Calculated properties

We ran r2SCAN on FrGa(SO4)2 (space group P-3) and found that its mean Bader charge (Fr) is 0.95 e, its mean Bader charge (Ga) is 2.16 e, its mean Bader charge (S) is 4.11 e and its mean Bader charge (O) is -1.42 e.
We ran r2SCAN on Y10Ga3As3 (space group P-62m) and found that its mean Bader charge (Y) is 1.39 e, its mean Bader charge (Ga) is -2.34 e and its mean Bader charge (As) is -2.07 e.
When Ca5PaN5 (space group C2/m) is calculated with r2SCAN, the mean Bader charge (Ca) is 1.41 e, the mean Bader charge (Pa) is 2.48 e and the mean Bader charge (N) is -1.90 e.
We ran r2SCAN on Fe2Co2Al7 (space group C2/m) and found that its mean Bader charge (Fe) is -2.97 e, its mean Bader charge (Co) is -2.37 e and its mean Bader charge (Al) is 1.53 e.
When C12H18Cl4N2OZn (space group P-1) is calculated with r2SCAN+rVV10, the mean Bader charge (N) is -1.17 e, the mean Bader charge (H) is 0.27 e, the mean Bader charge (Zn) is 1.16 e, the mean Bader charge (C) is 0.02 e, the mean Bader charge (O) is -1.23 e and the mean Bader charge (Cl) is -0.69 e.
We ran r2SCAN+U on Rb3MnF7 (space group P4/mbm) and found that its mean Bader charge (Rb) is 0.92 e, its mean Bader charge (Mn) is 2.26 e and its mean Bader charge (F) is -0.72 e.
When hexagonal K2GeF6 (space group P6_3mc) is calculated with r2SCAN, the mean Bader charge (K) is 0.91 e, the mean Bader charge (Ge) is 2.78 e and the mean Bader charge (F) is -0.77 e.
When Pd4InSn12 (space group Im-3) is calculated with r2SCAN, the mean Bader charge (Pd) is -0.85 e, the mean Bader charge (In) is 0.33 e and the mean Bader charge (Sn) is 0.26 e.
When Cs3InO3 (space group C2/m) is calculated with r2SCAN+rVV10, the mean Bader charge (Cs) is 0.80 e, the mean Bader charge (In) is 1.66 e and the mean Bader charge (O) is -1.35 e.
When CsTlUCl6 (space group P-31c) is calculated with r2SCAN+U, the mean Bader charge (Cs) is 0.90 e, the mean Bader charge (Tl) is 0.81 e, the mean Bader charge (U) is 2.43 e and the mean Bader charge (Cl) is -0.69 e.
When CdZnSe2 (space group Cm) is calculated with r2SCAN+rVV10, the mean Bader charge (Cd) is 0.80 e, the mean Bader charge (Zn) is 0.83 e and the mean Bader charge (Se) is -0.82 e.
When Ba2SmInTe5 (space group Cmc2_1) is calculated with r2SCAN+rVV10, the mean Bader charge (Ba) is 1.42 e, the mean Bader charge (Sm) is 1.75 e, the mean Bader charge (In) is 0.78 e and the mean Bader charge (Te) is -1.08 e.
When K2YbCuCl6 (space group Fm-3m) is calculated with r2SCAN+rVV10, the mean Bader charge (K) is 0.90 e, the mean Bader charge (Yb) is 1.89 e, the mean Bader charge (Cu) is 0.88 e and the mean Bader charge (Cl) is -0.76 e.
We ran r2SCAN on Ni5GaAl2 (space group Cmmm) and found that its mean Bader charge (Ni) is -0.81 e, its mean Bader charge (Ga) is 0.13 e and its mean Bader charge (Al) is 1.97 e.
When La6SiAs2Se3 (space group C2/m) is calculated with r2SCAN+rVV10, the mean Bader charge (La) is 1.61 e, the mean Bader charge (Si) is -1.90 e, the mean Bader charge (As) is -1.76 e and the mean Bader charge (Se) is -1.42 e.
When V2CSe2 (space group R-3m) is calculated with r2SCAN+rVV10, the mean Bader charge (V) is 1.46 e, the mean Bader charge (C) is -1.76 e and the mean Bader charge (Se) is -0.58 e.
We ran r2SCAN on Mg2PtGe (space group P6_3/mmc) and found that its mean Bader charge (Mg) is 1.57 e, its mean Bader charge (Pt) is -2.80 e and its mean Bader charge (Ge) is -0.33 e.
We ran r2SCAN+rVV10 on PbIn6Cl8 (space group R-3) and found that its mean Bader charge (Pb) is 1.30 e, its mean Bader charge (In) is 0.76 e and its mean Bader charge (Cl) is -0.73 e.
When Ca4GeBr5 (space group C2/m) is calculated with r2SCAN+rVV10, the mean Bader charge (Ca) is 1.49 e, the mean Bader charge (Ge) is -1.88 e and the mean Bader charge (Br) is -0.81 e.
When Ta2Co3Rh3 (space group Pmmm) is calculated with r2SCAN, the mean Bader charge (Ta) is 1.43 e, the mean Bader charge (Co) is -0.14 e and the mean Bader charge (Rh) is -0.81 e.
When CsCN7 (space group P2_12_12_1) is calculated with r2SCAN, the mean Bader charge (Cs) is 0.91 e, the mean Bader charge (C) is 1.51 e and the mean Bader charge (N) is -0.35 e.
We ran r2SCAN+rVV10 on BaCaSnSb2 (space group Cmc21) and found that its mean Bader charge (Ba) is 1.31 e, its mean Bader charge (Ca) is 1.41 e, its mean Bader charge (Sn) is 0.02 e and its mean Bader charge (Sb) is -1.37 e.
We ran r2SCAN on ZrRhCu2 (space group I4/mmm) and found that its mean Bader charge (Zr) is 1.64 e, its mean Bader charge (Rh) is -1.03 e and its mean Bader charge (Cu) is -0.31 e.
We ran r2SCAN on Sc8Co2In (space group C2/m) and found that its mean Bader charge (Sc) is 1.14 e, its mean Bader charge (Co) is -3.25 e and its mean Bader charge (In) is -2.61 e.